Simulation summary

crystal; case; theory; remark; shortest Ga–O bond length [Å]; maximum Ga–O bond length [Å]; Ga(surface)-F(adsorbate) bond distance [Å]
bare, unpassivated amorphous InGaZnO4; "surface Ga atom (bonded to 3 O, and to F of the adsorbate; 1.2 Å below the adsorbate-free surface's top heavy atom) beside intact adsorbed WF6, areal coverage of 0.86 per square nanometer"; r2SCAN+rVV10; "one small patch, and a learned potential made the glass; partly dissociated, with a bond stretched by over 18%; a bond of the surface opens"; 1.79; 1.87; 1.84